First-principles data

At the HSEsol level, a Ta atom occupying a W lattice site (Ta_{W}) in scheelite strontium tungstate (1 in 4) shows a theoretical maximum gap around the Fermi energy of 4.867 eV, a theoretical electronic gap between occupied and empty levels of 0.327 eV, a net spin magnetization integrated over the cell of 1 μB and a maximum spin magnetic moment on a single atom of 0.336 μB.